First-principles data

The mean spectrum of 8 random O atoms in a-InGaZnO (In:Ga:Zn = 10:1:1) (defect-free, melt-quenched sample 7, broadened by 1 eV, energy scale aligned to the experimental peak of ZnO) was studied in r²SCAN with a full core hole (remark: not checked against measurements; a learned potential made the glass), where its peak cross-section of the O K-edge absorption (1st of 2 peaks) equals 0.91 Mb and its peak cross-section of the O K-edge absorption (2nd of 2 peaks) equals 0.73 Mb.

Within LC-ωPBE-D3(BJ)/SMD//B3LYP-D4, the aqueous cleavage of the Ga-N bond of GaCl2(H2O)-NHGa(OH)2(H2O) (a cluster model of GaN) by OH⁻ (3 further explicit waters, etchant at 1 mol/L, hydrolysis) (remark: this method missed its lab check; the metal has fewer neighbors than in many solids, so may react far more easily than its film; the metal may hold too few waters; ωB97M-V's barriers on metals are below measured ones; forms with a further bridge, which can be much lower, were left out) is found to have a Gibbs energy barrier at 25 °C (largest rise from the reactants or any minimum reached first) of 64.6 kJ/mol and a log10 of the Eyring rate per bond in s⁻¹ (25 °C, 1 mol/L of etchant) of 1.5.

Within r²SCAN+rVV10, N adsorbed on clean RuAl(110), coverage 8.0 nm⁻² (1.00 nm² supercell) (remark: a rebuilt layer, which a real surface needn't reach; r2SCAN+rVV10's magnetism here may be an artefact) is found to have a number of broken back bonds in the cell of 29.

A C atom (in a molecule with no bond to the surface; bonded to O and 2 C; one of 2 alike) of intact adsorbed acetylacetone (enol) on α-cristobalite SiO2(101) with 4.9 single silanols per nm² (coverage 0.61 per nm²) was studied in PBEsol ΔSCF on r²SCAN+rVV10 geometries (remark: not checked against measurements), where its core-level C 1s binding-energy shift (relative to C bonded to O and 2 C in gaseous Hacac, C-O 1.25 Å, C-C 1.43 to 1.50 Å) equals 0.26 eV.

Within DFT-r2SCAN, V_Ga near the interface of SiO₂ on the polar faces of GaN (GaN side of interface 2, the N-face (000-1) of GaN facing SiO₂, 3.9 Å in, 4 N neighbours) (remark: one site in one model; not converged with the cell's size; an unsure charge correction; the same calculation in HSE06 missed its lab check) is found to have a transition level above valence band of GaN (-2/-3) of 1.62 eV.

Within r²SCAN with a full core hole, an O atom (of a hydroxyl; neighbours Ga at 1.89 Å (which has 4 O), Zn at 2.17 Å (5 O), In at 2.19 Å (5 O); H at 1.012 Å; 1.01 Å from the defect) at interstitial H (charge +1; as a hydroxyl; nearest metals Ga at 2.5 Å, In at 2.6 Å, In at 2.6 Å, Zn at 2.8 Å and In at 2.9 Å) in a-InGaZnO (In:Ga:Zn = 2:1:1) (broadening of 1 eV, energy axis shifted so the ZnO peak matches experiment) (remark: not checked against measurements; a learned potential made the glass) is found to have a peak cross-section of the O K-edge absorption (1st of 2 peaks) of 0.87 Mb and a peak cross-section of the O K-edge absorption (2nd of 2 peaks) of 1.35 Mb.

An O atom (bonded to 3 In and 1 Ga; 2.58 Å from the defect) at an O vacancy with one H 2.3 Å away (charge -1; as H on metal; the missing O was bonded to 3 In; the metals nearest to the vacant site are In at 1.3 Å, In at 2.0 Å, In at 2.5 Å, In at 3.7 Å and In at 3.8 Å) in amorphous oxide of In and Ga in the atomic ratio 3:1 was studied in LAK on r²SCAN geometries (remark: such values missed their lab check; a learned potential made the glass; the structure isn't a minimum in HSE06; it may ionize in a larger cell; metals trap two of the electrons, and in HSE06 such forms are almost never as stable as charge +1), where its quadrupole coupling C_Q of ¹⁷O equals 2.52 MHz.

Within RPBE//rev-vdW-DF2, (CH₃)₃CNH₂ adsorbed on the Ir(111) surface with 3.1 preadsorbed acetylacetonate ligands per nm² (1.61 nm² cell, acac: acetylacetonate) (remark: the same calculation in rev-vdW-DF2 missed its lab check on clean surfaces; the layer rearranges into a higher form than its reference, and a lower one may exist; the layer has a lower arrangement that the search missed; the search may have missed a lower arrangement of the layer) is found to have an adsorption energy (negative if bound) of 2.12 eV.

Within HSE06-D3(BJ)//r²SCAN+rVV10, the reaction GaCl(g) → GaCl* (adsorption of a growth species) on clean InAs(001)-(2×4)β2 (2.96 nm² supercell) (remark: not checked against measurements) is found to have an adsorption energy (negative if bound) of -1.57 eV.

A Ti-for-Al substitution in w-AlN (charge -1, spin 1, about C3v symmetry, nucleus: Ti with 4 N at 2.07 to 2.22 Å, part of the defect and with the most spin) was studied in DFT-HSE06, where its net spin on the atom (in its Voronoi cell) equals 1.597 electrons, its net s spin on the atom (in its PAW sphere) equals 0.011 electrons, its net p spin on the atom (in its PAW sphere) equals 0.010 electrons and its net d spin on the atom (in its PAW sphere) equals 1.462 electrons.

The Si-Ti pair (Si on Cu's site and Ti on Cu's site) in Cu [Fm-3m] (108-site supercell, 2.63 Å apart, on lattice sites 2.53 Å apart, sharing 4 host neighbours) was studied in RPBE on rescaled r²SCAN geometries (remark: the same calculation in r2SCAN missed its lab check on indium's pairs in Cu and Ag), where its binding energy (positive if they attract) equals 0.137 eV.

A surface O atom (bonded to H and 2 Zr; donating an H bond to O; level with the adsorbate-free surface's top heavy atom) beside reacted tBuOH (split into C4H9O (on Zr) and H (on O)) on bare monoclinic ZrO2(-111) (coverage 0.75 per nm²) was studied in PBEsol ΔSCF on r²SCAN+rVV10 geometries (remark: its lab check passed, but had no case like this; other products may be lower), where its core-level O 1s binding energy (from the vacuum level of the adsorbate-free surface, calibrated to one measured line) equals 536.41 eV and its core-level O 1s binding-energy shift (relative to the substrate's own line) equals 1.07 eV.

Within PBEsol on rescaled r²SCAN geometries, brittle cleavage along a (10-10) sheet of P solutes occupying N lattice sites in GaN [P6₃mc, no. 186] (wurtzite-type, 1 P per 4 planar primitive cells (1.51 at./nm²), electrically neutral cell, fracture through the 1.84 Å gap between atomic planes, Ga and N in the outermost layer of each face) (remark: not checked against measurements) is found to have a change in the rigid work of separation per P atom (from the pure crystal's) of -1.12 eV, a peak traction (in rigid separation, estimated at r2SCAN's peak opening) of 34.5 GPa and a relative change in the peak traction (from the pure crystal's, estimated at r2SCAN's peak opening) of -4.2 %.

An Al interstitial in monoclinic As₂Se₃ [P2₁/c, no. 14] was studied in r²SCAN+rVV10, where its Bader charge of the Al atom (defect charge -1) equals 2.10 e.

an isolated slab with 6 metal-atom layers built from bulk ferroelectric Pca21 ZrO₂ in the (001) orientation (Ps ∥ c, 1×2, 2 OH⁻ added on the face the polarization points toward and 2 H⁺ on the opposite face, 1 La for Zr with 1 F for O per 53 Å² cell, dopants in the first cation layer at the face the polarization points toward) was studied in one-shot HSE06 on r²SCAN+rVV10 orbitals and geometries (remark: not checked against measurements; sensitive to the arrangement of H; the k-mesh can miss a band edge), where its ionisation energy (polarization's positive face) equals 7.54 eV, its ionisation energy (polarization's negative face) equals 6.49 eV, its electron affinity (polarization's positive face) equals 2.35 eV, its electron affinity (polarization's negative face) equals 1.30 eV and its computed band gap (counting any surface states) equals 5.19 eV.

the reaction N2O* → N2* + O* on Ru(0001) precovered with 0.6 cymene per nm² (1.59 nm² cell, cymene: p-cymene) was studied in harmonic transition-state theory on optB88-vdW//rev-vdW-DF2 (remark: the same calculation in rev-vdW-DF2 missed its lab check on clean surfaces' barriers), where its log10 of the forward rate constant in s⁻¹ (200 °C) equals 11.7, its log10 of the forward rate constant in s⁻¹ (300 °C) equals 11.9, its log10 of the forward rate constant in s⁻¹ (400 °C) equals 12.0 and its log10 of the backward rate constant in s⁻¹ (300 °C, per site at unit coverages) equals -14.6.